Simulation summary

## monoclinic hafnium(IV) oxide (P21/c, no. 14), defect pair of magnesium at the hafnium position and copper at an interstitial site, charge 0, spin 1/2, about C1 symmetry, nucleus: O with 1 Cu at 1.93 Å and 3 Hf at 2.12 to 2.19 Å, 1.93 Å from the atom with the most spin
HSE06 results
isotropic hyperfine interaction with the oxygen-17 nucleus: -30.4 MHz
anisotropic part b of the ¹⁷O hyperfine interaction (A∥ = a_iso + 2b): -14.5 MHz
electric quadrupole interaction constant eQV_zz/h of O-17: -2.63 MHz
EFG asymmetry (Vxx − Vyy)/Vzz: 0.61
spin-up minus spin-down electron count in the atom's Voronoi cell: 0.077 electrons
site-projected net spin of s character (PAW sphere): 0.004 electrons

## sapphire (aluminum(III) oxide), defect pair of germanium at the aluminum position and magnesium at the aluminum position, charge +1, spin 1/2, about C1 symmetry, nucleus: O with 4 Al at 1.84 to 2.06 Å, 2.73 Å from the atom with the most spin
PBEsol on HSE06 geometries results
remark: HSE06, which gave the structure, may spread the hole too far
isotropic hyperfine interaction with the oxygen-17 nucleus: -1.11 MHz
anisotropic part b of the ¹⁷O hyperfine interaction (A∥ = a_iso + 2b): -8.69 MHz
electric quadrupole interaction constant eQV_zz/h of O-17: 2.10 MHz
spin-up minus spin-down electron count in the atom's Voronoi cell: 0.052 electrons